Calculated properties

## HfSiO₄ (space group I4₁/amd, #141), Ti_Hf-V_Si, charge -3, spin 1/2, about Cs symmetry, nucleus: Si with 4 O at 1.62 to 1.63 Å, 3.72 Å from the atom with the most spin
DD-PBE0 on HSE06 geometries results
net spin on the atom (in its Voronoi cell): 0.010 electrons

## cubic SrTiO₃ (Pm-3m) with a 12.5% Y fraction on the Sr sublattice (2.1×10²¹ cm⁻³), periodically doped with neutral impurities, r2SCAN cell parameters from before doping, excluding SOC
TASK on r2SCAN geometries results
remark: not checked against measurements; forms that distort the whole host were lower
Fermi level above the conduction band edge (undoped host with as many electrons in jellium): 0.210 eV